DFT results

V₄CAs₃ in P6₃/mmc, (101̄2) slab
functional: DFT (PBEsol)
γ_surf: 1.78 J m-2